DFT results

When MoO2(acac)2 adsorbed on Mo(321) precovered with 16.2 B per nm² (1.67 nm² cell, acac: acetylacetonate) is calculated with RPBE//rev-vdW-DF2 (remark: the same calculation in rev-vdW-DF2 missed its lab check on clean surfaces; an adsorbed state may be short-lived; the clean surface was searched harder than the layer; it binds differently on the clean surface), the ΔE_ads relative to the clean surface (positive = weaker adsorption) is 2.26 eV.